Calculated properties

(101) face of alpha-cristobalite SiO₂ carrying 4.9 hydroxyls per square nanometre as single silanols, Sb atom (in C2H5OSb; bonded to O, and to O of the surface) of the adsorbed product of the step O-Sb(OEt)2* + H → O-Sb(OEt)* + EtOH (earlier: Sb(OEt)3 binds at O-H and loses OEt as EtOH), adsorbed at an areal density of 0.61/nm² by r2SCAN ΔSCF on r2SCAN+rVV10 geometries (remark: its lab check passed, but had no case like this; its calibration, in a metal, may not carry over; the product may have lower forms; less sure, as electrons probably drifted into a level that the hole pulls down; about the mean of a spin-split line) → core-level Sb 3d5/2 binding energy (from the vacuum level of the adsorbate-free surface, calibrated to one measured line) 535.62 eV
excess Ir atom in non-crystalline SrTiO₃, charge q = -1, E_F − E_VBM = E_g/2, mean of the per-cell minimum-energy sites by r2SCAN+rVV10 on r2SCAN geometries (remark: not checked against measurements; a learned potential made the glass) → solution energy (against bulk Ir) 3.66 eV, solution energy (against a free Ir atom) -3.91 eV
Ta₂C (P3̄m1), vacancy-mediated migration of palladium, on the Ta sublattice, in a pair with one Ta vacancy by r2SCAN meta-GGA (remark: not checked against measurements) → solute-vacancy binding energy (positive if they attract) 0.86 eV
transition state of the gas-phase protolysis Ru(C2H5)Cp(CO)2 + PH3 → Ru(C2H5)(PH2)(CO)2 + CpH, reaction path with spin multiplicity 1 by ωB97X-D3(BJ) → magnitude of the imaginary frequency 1145 cm-1, total Hirshfeld charge on the first reactant's atoms -0.02 e
HCOOH(a) → CHOH(a) + O(a) on the Mo(321) surface with a preadsorbed bromine density of 6.3 atoms/nm², slab area 1.11 × 10⁻¹⁴ cm² per cell by RPBE//rev-vdW-DF2 (remark: any barrier to entering the layer is left out) → energy of the transition state relative to the gas-phase reactant 0.80 eV
shorted PbZr₀.₅Ti₀.₅O₃-based FeCAP (P4mm phase, (001) orientation) with V(001) electrodes, 16 cation planes thick, ending in (Zr,Ti)O2 below and PbO above, ordered alloy, bcc V strained to fit the film, single domain, polarized away from the top interface, at the interface that the polarization points away from by r2SCAN+rVV10 (remark: not checked against measurements; the electrode is strained by up to 5.3%; an interface reacted) → distance from the film's outermost cations to the electrode's first plane 2.33 Å, buckling of the electrode's first plane 0.08 Å, Bader charge of the nearer half of the electrode 9.16 e/nm², mean Bader charge of the film's outermost O -1.35 e, greatest height of the film's O beyond its outermost cations 2.03 Å
SiCl₂I₂ adsorbed on the Si-terminated Mo₅Si₃(110) surface by detailed balance with unit sticking on rev-vdW-DF2 (remark: this method missed its lab check on binding energies) → log10 of the desorption rate constant in s⁻¹ (200 °C) 9.4, log10 of the desorption rate constant in s⁻¹ (300 °C) 10.6, log10 of the desorption rate constant in s⁻¹ (400 °C) 11.5
polar orthorhombic (Pca21) HfO2 with Al on 6.25% of the cation sites and W on 3.12% of the cation sites, stress-free, one quasi-random Hf29Al2WO64 cell, uniform polarization reversal with the polar and spacer layers swapping roles by DFT (PBEsol) (remark: not checked against measurements) → switching barrier 49.2 meV per formula unit, energy of the reversed state relative to the start, with the dopants left in place 10.1 meV per formula unit, spontaneous polarization (half the charge switched along c) 48.7 μC/cm²
BN (F-43m), Si on B's site next to a vacancy of B, charge -2 by r2SCAN meta-GGA → Bader charge of N (one atom 1.1 Å from the defect's centre) -2.24 e, Bader charge of N (mean over 2 atoms 2.1 Å from the defect's centre, the lower in value of 2 sorts there) -2.26 e, Bader charge of N (mean over 2 atoms 2.1 Å from the defect's centre, the higher in value of 2 sorts there) -2.20 e, Bader charge of B (one atom 2.2 Å from the defect's centre) 2.21 e, Bader charge of N (mean over 2 atoms 2.8 Å from the defect's centre) -2.23 e, Bader charge of B (mean over 2 atoms 2.8 Å from the defect's centre) 2.20 e
Si dangling bond back-bonded to three C atoms near the SiO₂/4H-SiC(11̄00) interface, 0.2 Å into the 4H-SiC from interface 1, total charge 0, reaction: Si• + HF → Si-F + H by HSE06 hybrid DFT (remark: one path at one site in one model; the released atom ends up bonded, not free; a higher saddle may be missing; the products have a lower arrangement; not checked against measurements) → reverse barrier 0.81 eV
Hf/Ir(100), single adatom at a close-packed step by r2SCAN+rVV10 (remark: this method missed its lab check on metal adatoms) → adsorption energy at the step's foot, from the free atom (negative if bound) -9.739 eV
a free-standing (0001) film of 6 cation layers cut from wurtzite (P63mc) GaN, 2×2 cell, with 1 × (N³⁻ added on the positive face and N³⁻ taken off on the negative face) per 35 Å² cell by r2SCAN+rVV10 (remark: not checked against measurements) → mean bond length of N bound to 3 cations (at the polarization's negative face) 1.86 Å, mean Bader charge of N bound to 3 cations (at the polarization's negative face) -1.49 e
monoclinic Ga₂O₃, substitutional sulfur impurity at the oxygen site (S_{O}), charge +1, spin 1/2, on the O site with 3 Ga at a mean 1.91 Å, about C1 symmetry, nucleus: Ga with 5 O at 1.92 to 2.12 Å and 1 S at 2.32 Å, 2.32 Å from the atom with the most spin by PBEsol on HSE06 geometries (remark: this charge is never the stable one; the isotropic part lacks core polarization) → isotropic ⁶⁹Ga hyperfine coupling a -27.3 MHz, axial ⁶⁹Ga hyperfine coupling b (A∥ = a + 2b) -0.02 MHz
β-Si₃N₄, carbon–titanium defect pair (C_{Si}–Ti_{Si}), charge +1, spin 1/2, about C1 symmetry, nucleus: N with 3 Si at 1.73 Å, 2.8 Å from the atom with the most spin by HSE06 hybrid DFT → net p spin on the atom (in its PAW sphere) 0.013 electrons
HfZrO4 (Pc), Al on Hf's site next to N on O's site, polar orthorhombic phase, Hf and Zr in alternate (001) planes, charge +3, spin 1/2, on the O site with 2 Hf and 1 Zr at a mean 2.11 Å, about C1 symmetry, nucleus: N with 2 O at 1.32 to 1.34 Å and 1 Al at 1.94 Å, part of the defect and with the most spin by HSE06 hybrid DFT → net p spin on the atom (in its PAW sphere) 0.412 electrons
reaction Ru(CH2CHCHCH2)(PhEt)* → Ru(CH2CHCCH2)(PhEt)* + H* on Ru(10-15) precovered with 5.9 NH per nm², 1.69 nm² cell, PhEt: ethylbenzene by rev-vdW-DF2 (remark: the layer rearranges into a higher form than its reference, and a lower one may exist; the search may have missed a lower arrangement of the layer) → C-H distance in the transition state (breaking bond) 1.75 Å, magnitude of the transition state's imaginary frequency (rigid slab) 981 cm-1, net Bader charge on the adsorbate in the transition state -0.72 e, zero-point correction to the forward barrier -0.21 eV